wurtzite ZnO doped with In (8.33% of cation sites), charge-compensated by cation vacancies (4.17% of cation sites), stress-free, one quasi-random Zn42In4O48 cell, lowest unconstrained path found for polarization reversal in 48 formula units by r2SCAN+rVV10 (remark: not checked against measurements) => switching barrier 46.6 meV per formula unit
the gas-phase dissociative ionization e⁻ + MnCl(CO)3 → Mn(CO)3 + Cl⁺ + 2 e⁻ by CCSD(T)//ωB97X-D3(BJ) (remark: not checked against measurements; some of this molecule's thresholds have a large triples correction; spin-contaminated) => thermochemical threshold energy at 0 K 17.47 eV
adsorbed CH$_{3}$C(CH)O on the Al/Cu-terminated (001) facet of the η2 phase of CuAl (lattice parameters a > c > b) by rev-vdW-DF2 (remark: this method missed its lab check) => formation energy (against CH4(g), H2O(g) and H2(g)) 1.65 eV
In$_{2}$O$_{3}$ in the amorphous state, O atom (bonded to 4 In; 3.89 Å from the defect) at an O vacancy holding one H (charge +1; as H on metal; the missing O was bonded to 4 In; nearest metals In at 1.9 Å, In at 2.2 Å, In at 2.2 Å, In at 2.7 Å and In at 3.4 Å) by LAK on r2SCAN geometries (remark: such values missed their lab check; a learned potential made the glass) => quadrupole coupling C_Q of ¹⁷O -2.52 MHz
zircon-type HfSiO$_{4}$, iron atom occupying a hafnium lattice site, charge 0, spin 3, about C1 symmetry, nucleus: Hf with 8 O at 2.07 to 2.29 Å, 3.83 Å from the atom with the most spin by DD-PBE0 on HSE06 geometries (remark: the ground state is unsure) => net spin on the atom (in its Voronoi cell) -0.011 electrons
bare Pt(111), Cl atom (bonded to Mo, and to Pt of the surface; Cl-Mo 2.73 Å, Cl-surface Pt 2.34 Å) of intact adsorbed MoO2Cl2, coverage 0.94 per nm² by r2SCAN ΔSCF on r2SCAN+rVV10 geometries (remark: not checked against measurements; partly dissociated, with a bond stretched by over 18%) => core-level Cl 2p3/2 binding-energy shift (relative to Cl bonded to Mo in gaseous MoO2Cl2, after adding the adsorbate-free surface's work function) -3.33 eV, initial-state part of the Cl 2p3/2 shift (relative to Cl bonded to Mo in gaseous MoO2Cl2, after adding the adsorbate-free surface's work function) -0.36 eV, final-state (screening) part of the Cl 2p3/2 shift (relative to Cl bonded to Mo in gaseous MoO2Cl2, after adding the adsorbate-free surface's work function) -2.97 eV
H-precovered InN(000-1), reaction GeH4(g) + H* → GeH3* + H2(g) (exchange with a surface group; the molecule's H atom bonds to the surface group's H atom, and the rest of the molecule stays on the surface) at a surface N atom, H on three top atoms in four, 1.30 nm² cell by HSE06-D3(BJ)//r2SCAN+rVV10 (remark: not checked against measurements) => adsorption energy before reaction (negative if bound) -0.43 eV, reaction energy (from the separated reactants to the separated products) 0.12 eV, reaction energy (from the separated reactants to the adsorbed products, before desorption) -0.01 eV, desorption energy of the gaseous product 0.13 eV
beta-Si$_{3}$N$_{4}$, hydrogen in an interstitial position neighboring hydrogen in an interstitial position, net spin 1 μB at charge -1 and 0 μB at charge -2, in a metastable form at charge -2 by HSE06 + one-dimensional multiphonon theory (remark: one charge is never the lowest (negative U); the pair isn't bound at some charges; such values missed their lab check badly, and real capture can be far faster) => direct multiphonon capture cross-section at 300 K (electron capture at charge -1) 8.1e-22 cm², direct multiphonon capture cross-section at 150 K (electron capture at charge -1) 1.2e-24 cm², direct multiphonon capture cross-section at 450 K (electron capture at charge -1) 2.4e-20 cm², direct multiphonon capture coefficient at 300 K (electron capture at charge -1) 1.1e-14 cm³/s, activation energy of the capture cross-section near 300 K (electron capture at charge -1) 0.24 eV
AlN, hafnium atom occupying an aluminum lattice site neighboring a titanium atom occupying an aluminum lattice site, in its lowest form at each charge by DD-r2SCAN (remark: not checked against measurements) => relaxation volume (charge +1, Fermi level at the valence band top) 12.2 Å³, relaxation volume (charge +1, Fermi level at the conduction band bottom) 19.2 Å³, slope of the formation energy with tensile biaxial strain in the (001) plane (charge +1, Fermi level at the valence band top) -288 meV/%, slope of the formation energy with tensile strain under uniaxial stress along [100] (charge +1, Fermi level at the valence band top, minimum over orientations) -118 meV/%, slope of the formation energy with tensile strain under uniaxial stress along [100] (charge +1, Fermi level at the valence band top, maximum over orientations) -95 meV/%
monoclinic HfO2 [P21/c], F on O's site next to Sr on Hf's site, charge 0, spin 1/2, on the O site with 3 Hf at a mean 2.08 Å, about C1 symmetry, nucleus: Hf with 7 O at 1.97 to 2.32 Å, 2.1 Å from the atom with the most spin by PBEsol on HSE06 geometries (remark: this charge is never the stable one; the isotropic part lacks core polarization) => isotropic ¹⁷⁷Hf hyperfine coupling a -15.4 MHz, axial ¹⁷⁷Hf hyperfine coupling b (A∥ = a + 2b) -1.07 MHz
BAs [F-43m], in shear on (110) along [001], other stresses relaxed by r²SCAN => shortest B-As distance (among the unstrained crystal's neighbours, at the highest stress) 1.98 Å, longest B-As distance (among the unstrained crystal's neighbours, at the highest stress) 2.41 Å
HfZrO4 [Pc], Sr on Hf's site next to W on Hf's site, polar orthorhombic phase, Hf and Zr in alternate (001) planes, charge +1, spin 1/2, about C1 symmetry, nucleus: W with 7 O at 1.77 to 2.30 Å, part of the defect, 3.77 Å from the atom with the most spin by r2SCAN on HSE06 geometries (remark: transition-metal guests' couplings missed their lab check; this charge is never the stable one; the isotropic part lacks core polarization; in a test radical the isotropic part was over 25% off the all-electron value) => axial ¹⁸³W hyperfine coupling b (A∥ = a + 2b) 0.03 MHz
reaction Cu(iPr-amd)* → Cu* + iPr-amd* on Al/Cu-terminated θ-CuAl2(101), iPr-amd: N,N'-diisopropylacetamidinate by RPBE//rev-vdW-DF2 (remark: this method puts whole depositions too far uphill) => reaction energy (each species adsorbed separately) -0.07 eV
As dangling bond with one As, one Ga and one In back-bond near the Al$_{2}$O$_{3}$/As-terminated In$_{0.5}$Ga$_{0.5}$As(001) interface, 1.4 Å into the In0.5Ga0.5As from interface 2, the lower As-terminated (001) face of In0.5Ga0.5As against Al2O3, total charge 0, reaction: among the atoms of As-Cl + H2O, a step that breaks As-Cl, Al-O, Al-O and O-H and forms As-O, O-H, O-Al, Al-Cl and Al-O by r2SCAN+rVV10 (remark: one path at one site in one model; a more direct path may be much lower; an end point may not be fully relaxed; the climb out of an intermediate well exceeds this barrier; more than one step, with one saddle converged; not checked against measurements) => reverse barrier 0.44 eV
GaAl3P4 [P-43m], interstitial Mn, an ordered alloy, with the pure elements as reservoirs by rev-vdW-DF2 with HSE06 band edges (remark: a lower state may be missing; not checked against measurements) => formation energy with Fermi level in mid gap 1.80 eV, most stable charge with Fermi level in mid gap 1 e
a Ge dangling bond (backed by two Ge and one Si) near the interface of SiO2 on relaxed Si0.25Ge0.75(001), 0.5 Å into the Si0.25Ge0.75 from interface 2, total charge 0, reaction: Ge• + H2 → Ge-H + H by r²SCAN (remark: one path at one site in one model; the same calculation in HSE06 missed its lab check) => reaction energy from separated reactants to separated products 1.47 eV
amorphous InGaZnO_x (In/Ga/Zn molar ratio 2/1/1), O atom (bonded to 3 In and 1 Ga at 1.93 to 2.22 Å), defect-free, quenched sample 8 by LAK on r2SCAN geometries (remark: such values missed their lab check; a learned potential made the glass) => quadrupole coupling C_Q of ¹⁷O -2.00 MHz
amorphous In-Ga-Zn oxide (In:Ga:Zn = 1:3:2), O atom (neighbours Ga at 2.01 Å (which has 5 O), Zn at 2.04 Å (4 O), In at 2.20 Å (4 O), In at 2.20 Å (5 O); 3.93 Å from the defect) at an O vacancy holding one H (charge 0; as H on metal; the missing O was bonded to 1 In and 2 Ga; nearest metals Ga at 1.8 Å, Ga at 2.0 Å, In at 2.4 Å, Zn at 3.3 Å and In at 3.6 Å) by r²SCAN (remark: not checked against measurements; a learned potential made the glass; this form is never the stable one in HSE06) => isotropic ¹⁷O hyperfine coupling -126 MHz, principal ¹⁷O hyperfine value (smallest in size) -106 MHz, principal ¹⁷O hyperfine value (middle in size) -106 MHz, principal ¹⁷O hyperfine value (largest in size) -165 MHz
Zn$_{2}$SiO$_{4}$ in the amorphous state, reaction Zn-O + CH3OH → Zn-OCH3 + H-O of one molecule with one Zn-O bond, at one 2.11 Å bond picked as typical, with the attacked Zn bonded to 4 O, and the leaving O to 1 Si and 3 Zn at angles of 83°, 85° and 125° to the bond, with the molecule beside it, before it reacts by r2SCAN+rVV10 (remark: a learned potential made the glass; other bonds change too) => distance from the attacked Zn to the leaving O 2.12 Å, distance from the attacked Zn to the molecule's O 3.76 Å, distance from the molecule's O to the transferred H 1.03 Å, distance from the leaving O to the transferred H 4.40 Å
aqueous cleavage of the Si-Si bond of Si(OH)3-SiH2PH2 (a cluster model of phosphorus-doped silicon) by HF, 3 further explicit waters, etchant at 1 mol/L, associative path by ωB97M-V/C-PCM//B3LYP-D4 (remark: this method missed its lab check) => Gibbs energy of the product complex relative to the separated reactants (25 °C) -114.6 kJ/mol
amorphous InGaZnO_x (In/Ga/Zn molar ratio 1/1/4), O atom (bonded to 1 Ga and 3 Zn at 1.87 to 2.00 Å), defect-free, quenched sample 5 by r2SCAN with semicore states (remark: such values missed their lab check; a learned potential made the glass) => quadrupole coupling C_Q of ¹⁷O 2.15 MHz
monoclinic ZrO$_{2}$ [P2$_{1}$/c], aluminum atom occupying a zirconium lattice site neighboring a fluorine atom occupying an oxygen lattice site, charge +1, spin 1/2, on the O site with 3 Zr at a mean 2.09 Å, about C1 symmetry, nucleus: O with 3 Zr at 2.05 to 2.17 Å, 2.74 Å from the atom with the most spin by r2SCAN on HSE06 geometries (remark: a lower, rearranged state exists; in a test radical the isotropic part was over 25% off the all-electron value) => isotropic ¹⁷O hyperfine coupling a -9.73 MHz, axial ¹⁷O hyperfine coupling b (A∥ = a + 2b) -10.1 MHz
CH$_{2}$CNCCH/CoSi$_{2}$(110) with mixed Co/Si termination by detailed balance with unit sticking on r2SCAN+rVV10//rev-vdW-DF2 (remark: the same calculation in rev-vdW-DF2 missed its lab check on binding energies) => log10 of the desorption rate constant in s⁻¹ (200 °C) -28.1, log10 of the desorption rate constant in s⁻¹ (300 °C) -19.5, log10 of the desorption rate constant in s⁻¹ (400 °C) -13.6
short-circuited Pt/o-Hf$_{0.5}$Zr$_{0.5}$O$_{2}$/Pt heterostructure (polar Pca2_1 phase, all layers (111)-oriented), 6 cation planes thick, ordered alloy, fcc Pt strained to fit the film, abrupt single-domain model, polarization counted from cubic fluorite, with Ta in place of all the outermost cations and 1/2 O added for each outermost cation at its top interface, at the top electrode by TASK on r2SCAN+rVV10 geometries (remark: the same calculation in r2SCAN+rVV10 missed its lab check; an electrode reconstructed; includes any change in the interface's bonding) => change in the electron barrier on polarization switching (pointing away from the electrode minus toward it) -0.29 eV
amorphous indium zinc oxide with an atomic In:Zn ratio of 1:3, In atom (neighbours O at 2.07, 2.09, 2.09, 2.13 and 2.27 Å; nearest metal Zn at 3.03 Å; 2.8 Å from the defect) at interstitial H (charge +1; as a hydroxyl; nearest metals Zn at 2.4 Å, Zn at 2.5 Å, Zn at 2.7 Å, In at 2.8 Å and Zn at 3.0 Å) by HSE06 on r2SCAN geometries (remark: such values missed their lab check, which had only other elements; a learned potential made the glass) => quadrupole coupling C_Q of ¹¹⁵In 312 MHz, field-gradient asymmetry η 0.36
wurtzite ZnO alloyed with Mn at 4.17% of the cation sites, stress-free, one quasi-random Zn46Mn2O48 cell, uniform polarization reversal through the layered hexagonal structure by LDA (remark: not checked against measurements; a structure has almost no gap, so the k-mesh may be too coarse) => switching barrier 118.3 meV per formula unit, energy of the reversed state relative to the start, with the dopants left in place 0.0 meV per formula unit
anatase TiO2 (I41/amd) with Cl on 3.12% of the O sites (1.8×10²¹ cm⁻³), periodic array of neutral dopants, at the undoped r2SCAN lattice, site symmetry m, no spin-orbit coupling by LAK on r2SCAN geometries (remark: the same calculation in HSE06 missed its lab check) => calculated change in the band gap on doping (between the host-like band edges) 0.197 eV
amorphous Si2N2O with 1.7 NH2, 3.4 OH and 3.4 NH per nm², etch step (*NH)2(*O)Si(OH) + HCl(g) → (*NH)2SiCl(OH) + *OH (HCl breaking the Si-O back bond), at the Si that starts bonded to O at 1.62, O at 1.66, N at 1.70 and N at 1.73 Å, whose 1.66 Å bond breaks, 1.18 nm² cell by r2SCAN+rVV10 (remark: one patch of a glass that a learned potential made; one site of one small amorphous model; the saddle covers only a later part of the step; the surface is metastable, as it has a lower form; so low a frequency is only rough) => lower bound on the transition state's imaginary frequency 96 cm-1
nitrided SiO2 on 4H-SiC(11-20), C atom (bonded to 1 H at 1.11 Å and 3 Si at 1.94 to 1.99 Å; bonded to the added H; 6.9 Å into the 4H-SiC from the other interface) at interstitial H (charge +1; 7.3 Å into the 4H-SiC from the interface) in a stack by r2SCAN ΔSCF on HSE06 geometries (remark: atoms' shifts narrowly missed their lab check; one small model of the interface) => core-level C 1s binding-energy shift (relative to the mean line inside the 4H-SiC without the defect) 1.60 eV
aqueous oxidation of the Si-Si bond of SiH(OH)-SiH2 in the ring SiH(OH)(SiH2)3 (a cluster model of amorphous silicon) by H2O2, 3 further explicit waters, etchant at 1 mol/L, multistep oxidation by B3LYP-D4/C-PCM (remark: this method missed its lab check) => Gibbs energy rise at 25 °C (between the two points that set ωB97M-V's barrier) 76.2 kJ/mol
VN [P-6m2], silver diffusing interstitially by optB86b-vdW on r2SCAN geometries (remark: not checked against measurements; a lower path may be missing) => migration barrier (in all three dimensions) 1.38 eV, solution energy at the highest saddle (against bulk Ag) 16.26 eV, migration barrier as a true interstitial, never resting on a host atom's site 1.32 eV
P substituting for Ti at the coincidence interface of C54 TiSi2(001) with two sheets of graphene, one solute atom per 0.59 nm², matched at 1:4 surface cells, rotated by 0.1°, graphene strained by -2.8% and -3.4%, with a the shortest axis and c the longest by RPBE+D4 (remark: not checked against measurements; an idealized interface, with no sites tried inside the graphene; the solute relaxes over 1 Å off that site) => segregation energy from a substitutional site in bulk TiSi2 (negative if bound) (most stable site) -3.57 eV